Calculated properties

Within rev-vdW-DF2, the band of the Hf-N stretch of NH bonded to C and Hf (one mode per cell) at the reacting site after the step O-HfCl3* + MeNH2 → O-HfCl2(NHMe)* + HCl (earlier: HfCl4 binds at O-H and loses Cl as HCl) on α-cristobalite SiO2(101) surface with 4.9 single silanol groups per nm² (A_cell = 1.6 nm²) (remark: not checked against measurements; the product may have lower forms; less sure, as it couples to atoms that were held) is found to have an IR intensity per cell with the field normal to the surface of 0.6 km/mol.